crystal	space group	system	method	remark	(-/3-) level relative to the valence band maximum [eV]	linear pressure coefficient of ε(-1/-3) − E_VBM [meV/GPa]	pressure derivative of the (-1/-3) level depth below the conduction-band minimum [meV/GPa]
alpha-Al2O3	R-3c	Si on Al's site next to interstitial O, in its lowest form at each charge	hybrid DFT (HSE06)	not checked against measurements	7.38	43	8